First-principles data

[DFT-PBEsol] HT-clinoenstatite magnesium metasilicate, (001) slab, 7.4 Å thick film: CBM depth below vacuum = 2.87 eV
[DFT-PBEsol] Au (Im-3m), (111) surface, 8.4 Å film: work function φ = 5.05 eV; vs observed: Au (fcc, Fm-3m): work function 5.31 eV ((111) face)
[PBE0@PBE] tetragonal silver gallium sulfide, (110) slab, 4.1 Å thick film: IP = 7.53 eV
[DFT-r2SCAN] dinickel silicide (Pnma, #62), Au_{Ni} defect (site 2 of 2), with 12.5% gold: density of states N(E) averaged over approximately EF ± 0.4 eV = 0.404 states/eV per atom
[TPSS] ordered Hf0.75Zr0.25O2 (P2/m, #10), neutral v_{Hf} defect (site 2 of 2), 24-atom host supercell: net μ_spin per cell = 3.999 μ_B, highest spin magnetic moment among all atomic sites = 0.587 μ_B
[MACE-MPA-0 (machine-learned potential)] In4Ga2AsP5 (Cm, #8): cell volume per atom = 25.2 Å^3/atom
[DFT-PBE] ordered Ga0.2Al0.8Sb (Imm2, #44), (100) slab, 8.7 Å thick film: CBM depth below vacuum = 3.90 eV
[optB86b-vdW] Ag2CuSn (P21/m, #11), (010) slab, 9.1 Å thick film: density of states N(E) averaged over approximately EF ± 0.2 eV = 0.258 states/eV per atom
[DFT-PBEsol] ilmenite nickel titanate, (0001) slab, 18.1 Å thick film (remark: not the ground state): magnetic moment = 0.39 μB/atom
[DFT (LDA)] Sn2Sb2Se5 (Cm, #8) (remark: doubtful: it includes the strain energy of another functional's geometry): formation enthalpy = -0.27 eV per atom; vs observed: Sn2Sb2Se5 (phase not stated): formation enthalpy -338.6 kJ/mol (298 K, EMF)
[DFT-r2SCAN] palladium (Fm-3m, #225), (001) slab, 11.7 Å thick film: γ_surf = 1.77 J m-2; vs observed: Pd (fcc, Fm-3m): mean surface energy 2.1 J/m²
[PBE+D3(BJ)] VSnS4 (C2/m, #12), atomically thin sheet, number of layers: 1: formation enthalpy = -0.56 eV per atom
[PET-MAD-S 1.6 (machine-learned potential)] SnSi2CGe2 (Imm2, #44), (100) slab, 5.6 Å thick film: γ_surf = 1.23 J m-2
[PW91] magnesium bromide, atomically thin sheet: IP = 7.47 eV
[SevenNet-l3i5 (machine-learned potential)] LiNbS3 (R-3): isotropic shear modulus μ (Hill approximation) = 15.28 GPa, isotropic Young's modulus in the Voigt–Reuss–Hill (VRH) scheme = 40.12 GPa, c11 = 69.39 GPa, c12 = 30.79 GPa, c13 = 20.84 GPa, c33 = 47.01 GPa
[DFT-PBE] ordered TiSi1.5Ge0.5 (C2, #5), (100) slab, 4.2 Å thick film: average nearest-neighbor distance = 2.467 angstrom, geometric slab thickness excluding atomic radii = 2.524 angstrom, minimum interatomic distance = 2.415 angstrom
[DFT (LDA)] niobium dioxide (P63/mmc, #194), atomically thin sheet, number of layers: 2: density of states N(E) averaged over approximately EF ± 0.2 eV = 0.723 states/eV per atom
[DFT-PBE] NaPb2LaTi4O12 (P-42m): me* = 0.69 m_e
[DFT-PBEsol] ordered Ta0.5Nb0.5P (Pmm2, #25), (010) slab, 14.9 Å thick film: work function φ = 4.66 eV
[DFT-PBEsol] Rb2K2Al3GaH16 (C2/m, #12): mean nearest-neighbour (NN) distance of aluminum for a coordination number of 6 = 1.764 angstrom, mean nearest-neighbour (NN) distance of gallium for a coordination number of 6 = 1.789 angstrom
[DFT-PBEsol] manganese aluminum (P4/mmm, #123), (110) slab, 3.9 Å thick film: average nearest-neighbor distance = 2.570 angstrom, geometric slab thickness excluding atomic radii = 2.142 angstrom, minimum interatomic distance = 2.568 angstrom
[DFT-HSE06] InAl2N3 (Cm), neutral In vacancy (site 1 of 2), 36-atom cell: computed largest gap near EF = 0.729 eV, computed ε(lowest unoccupied) − ε(highest occupied) = 0.383 eV, net μ_spin per cell = 3 μ_B, highest spin magnetic moment among all atomic sites = 0.519 μ_B
[DFT-PBEsol] diamond cubic silicon (Fd-3m, #227), (001) slab, 9.5 Å layer with hydrogen surface passivation: computed energy band gap = 1.18 eV; vs observed: bulk Si (Fd-3m): band gap 1.1 eV (bulk)
[DFT-PBE] alpha-cristobalite silica, (001) slab, 8.8 Å thick film: average nearest-neighbor distance = 1.596 angstrom, geometric slab thickness excluding atomic radii = 8.119 angstrom, minimum interatomic distance = 1.527 angstrom
[SevenNet-l3i5 (machine-learned potential)] In2GaSb3 (Pm, #6): isotropic shear modulus μ (Hill approximation) = 13.76 GPa, isotropic Young's modulus in the Voigt–Reuss–Hill (VRH) scheme = 36.33 GPa, VRH Poisson's ratio = 0.321, Vickers hardness HV from an empirical formula = 2.077 GPa
[DFT-PBEsol] HfZrN2 (P4/mmm): K0 = 281 GPa
[DFT-PBEsol] 6H-ZnS (P63mc), neutral Zn vacancy (site 3 of 3), 36-atom cell, Zn-rich: ΔEf = 4.09 eV
[DFT-PBEsol] Zr3Ge3N8 (R3, #146): computed largest gap near EF = 2.225 eV, computed ε(lowest unoccupied) − ε(highest occupied) = 2.225 eV
[DFT-r2SCAN] strontium hexaboride (Pm-3m, #221), (311) slab, 6.3 Å thick film: γ_surf = 2.51 J m-2
[DFT-PBE] GeSiCSn (P3m1, #156), (11-20) slab, 7.4 Å thick film (remark: doubtful: the gap is so narrow that the bands may be crossed or inverted): computed energy band gap = 0.14 eV
[PET-OMat-S (machine-learned potential)] FeMoGe2 (P21): K0 = 147 GPa
[PET-OMAD-S (machine-learned potential)] LaRu2P2 (I4/mmm, #139), Ba_{La} defect, 1/5 substitution: energy of substitution = 0.92 eV